DFT results

Calculations on AuIrMnPt (space group #47) with DFT-HSE06 yield a volume of 15 Å³/atom.